We ran PET-OMat-S (machine-learned potential) on substitutional As on the Si site in Ge₃Si (R3m, No. 160) (1-in-7 replacement) and found that its substitution energy is 0.2 eV.

When Ag substituting for Zn in CdZnTe2 (R3m) (1 in 7) is calculated with PBE, the substitution energy is 1.1 eV.

We ran r2SCAN on substitutional As on the Sn site (site 2 of 2) in SnGe₄ (Cm, No. 8) (1-in-6 replacement) (remark: doubtful: it includes the strain energy of another functional's geometry) and found that its substitution energy is 0.3 eV.

When substitutional In on the Si site (site 1 of 2) in 4H-silicon carbide (+1% biaxial strain in the (0001) plane, 1/16 doping) is calculated with PET-OMat-S+D3(BJ) (machine-learned potential), the substitution energy is 4.2 eV.

We ran PBE on substitutional Si on the Ge site (next to 3 Co and 6 Mo) in MoCoGe (P31m, No. 157) (1-in-9 replacement) and found that its substitution energy is -0.9 eV.

We ran PET-OMAD-S (machine-learned potential) on substitutional Ta on the Nb site in delta′-niobium nitride (1-in-18 replacement) and found that its substitution energy is 0.1 eV.

When substitutional Nb on the Hf site (site 2 of 2) in Hf₄TiN₅ (I4/mmm, No. 139) (1-in-20 replacement) is calculated with PBEsol (remark: doubtful), the substitution energy is 1.3 eV.

When substitutional P on the Se site (site 3 of 4) in PtSSe (P3m1, No. 156) (1-in-12 replacement) is calculated with PBEsol (remark: doubtful: it includes the strain energy of another functional's geometry), the substitution energy is 0.1 eV.

We ran PBE on O substituting for N in rock-salt ScN (Fm-3m) (1 in 16) and found that its substitution energy is -3.2 eV.

We ran r2SCAN on Pb substituting for Bi in Zr2Rh2BiSb (R3m) (1 in 4) (remark: doubtful: it includes the strain energy of another functional's geometry) and found that its substitution energy is 0.8 eV.

When substitutional Sb on the Bi site in Ba₄Bi₃ (I4̄3d, No. 220) (1-in-12 replacement) is calculated with r2SCAN, the substitution energy is -0.3 eV.

When substitutional S on the P site in PbSnPCl (R3m, No. 160) (1-in-7 replacement) is calculated with PBEsol, the substitution energy is -0.5 eV.

When S substituting for O (site 2 of 4) in HfZr2TiO8 (P2) (1 in 32) is calculated with r2SCAN (remark: doubtful), the substitution energy is 4.5 eV.

We ran LDA on As substituting for Se in SnWS3Se (P3m1) (under -1% of biaxial strain in the (0001) plane, 1 in 4) (remark: doubtful: it includes the strain energy of another functional's geometry) and found that its substitution energy is 1.3 eV.

When substitutional S on the Sb site in InAlSb₂ (P4̄m2, No. 115) (1-in-16 replacement) is calculated with PBE (remark: doubtful), the substitution energy is -0.4 eV.

We ran PBEsol on substitutional Ga on the Fe site in HFeO₂ (Pmn2₁, No. 31) (1-in-8 replacement) and found that its substitution energy is -1.1 eV.

We ran MACE-MPA-0+D3(BJ) (machine-learned potential) on substitutional P on the Te site (next to 2 Bi and 1 Sb) in Sc₂BiSbSe₄Te₂ (P1, No. 1) (1-in-6 replacement) and found that its substitution energy is 0.7 eV.

We ran SevenNet-0 (machine-learned potential) on substitutional Ti on the Ga site in InGaAl₂N₄ (P4̄2m, No. 111) (1-in-4 replacement) and found that its substitution energy is -2.1 eV.

We ran PBEsol on substitutional Sb on the Te site in Li₅GaN₂Te (P4/mmm, No. 123) (1-in-4 replacement) and found that its substitution energy is 1.7 eV.

When substitutional Sn on the Ga site in GaAlO₃ (R3c, No. 161) (1-in-8 replacement) is calculated with PET-OMat-S+D3(BJ) (machine-learned potential), the substitution energy is 2.2 eV.

We ran LDA on substitutional Pb on the Au site in P-gold(I) bromide (-1.6% biaxial strain in the (001) plane, 1/16 doping) (remark: doubtful: it includes the strain energy of another functional's geometry) and found that its substitution energy is -0.2 eV.

When substitutional S on the N site in wurtzite indium nitride (1-in-18 replacement) is calculated with SevenNet-l3i5 (machine-learned potential), the substitution energy is -0.8 eV.

When substitutional O on the N site (next to 3 Al and 3 Sc) in YScAlN₃ (P3m1, No. 156) (1-in-12 replacement) is calculated with vdW-DF-cx (remark: doubtful: it includes the strain energy of another functional's geometry), the substitution energy is -2.5 eV.

We ran r2SCAN+rVV10 on substitutional F on the O site (next to 2 Mg) in MgSn₄GeO₆ (Pmm2, No. 25) (1-in-12 replacement) and found that its substitution energy is -0.6 eV.